Computed values

* the reaction N2H4* → 2 NH2* on Ir(111) precovered with 1.9 (Cp) per nm², 1.61 nm² cell: harmonic transition-state theory on rev-vdW-DF2 (remark: this method missed its lab check on clean surfaces' barriers; the layer has a lower arrangement that the search missed) log10 of the forward rate constant in s⁻¹ (200 °C) 8.7, log10 of the forward rate constant in s⁻¹ (300 °C) 9.3, log10 of the forward rate constant in s⁻¹ (400 °C) 9.7
* the reaction RhCl(CO)2* → Rh(CO)2* + Cl* on Rh(111) precovered with 5.0 C2H5 per nm², 1.01 nm² cell: harmonic transition-state theory on rev-vdW-DF2 (remark: this method missed its lab check on clean surfaces' barriers; the layer rearranges into a higher form than its reference, and a lower one may exist; may be too fast, as any rise to the separated fragments isn't counted) log10 of the forward rate constant in s⁻¹ (200 °C) 11.7, log10 of the forward rate constant in s⁻¹ (300 °C) 11.9, log10 of the forward rate constant in s⁻¹ (400 °C) 12.1
* reaction Ru(dmpd)2* + O* → Ru(CH3C(CH)CHC(CH2)CH3)(dmpd)* + OH* on Ru(10-15) precovered with 5.9 O per nm², 1.69 nm² cell, dmpd: 2,4-dimethylpentadienyl: harmonic transition-state theory on rev-vdW-DF2 (remark: this method missed its lab check on clean surfaces' barriers; the layer rearranges into a higher form than its reference, and a lower one may exist; the search may have missed a lower arrangement of the layer; may be too fast, as any rise to the separated fragments isn't counted) log10 of the forward rate constant in s⁻¹ (200 °C, per site at unit coverages) -3.4, log10 of the forward rate constant in s⁻¹ (300 °C, per site at unit coverages) -0.5, log10 of the forward rate constant in s⁻¹ (400 °C, per site at unit coverages) 1.5
* reaction Mo(CH2CHCH2)Cp(CO)2* → Mo(CH2CHCH2)(CO)2* + (Cp)* on Mo(110) precovered with 4.6 O per nm², 1.75 nm² cell: harmonic transition-state theory on rev-vdW-DF2 (remark: this method missed its lab check on clean surfaces' barriers; the barrier may be too high, as the path starts above the reactants' lowest state; DFT didn't follow the whole path; may be too fast, as any rise to the separated fragments isn't counted) log10 of the forward rate constant in s⁻¹ (200 °C) -9.2, log10 of the forward rate constant in s⁻¹ (300 °C) -5.2, log10 of the forward rate constant in s⁻¹ (400 °C) -2.4